Calculated properties

ZrO2 in space group Pca2₁ (No. 29), (101) layer, -2% biaxial strain, lowest polarization-inversion path found with no constraint on the path, 32 formula units; GGA-PBEsol (remark: not checked against measurements); ferroelectric switching energy barrier 41.6 meV per formula unit
Y-doped polar orthorhombic HfO2 (Pca2₁) with Y on 6.25% of cation sites and charge-compensating vacancies on 1.56% of O sites, uniform switching through the tetragonal structure, (001) film, ε_biax = +1%, one quasirandom Hf30Y2O63 cell; HSE06 on r²SCAN+rVV10 geometries (remark: not checked against measurements; the tetragonal structure is no minimum here, so the path may pass by others); ferroelectric switching energy barrier 68.0 meV per formula unit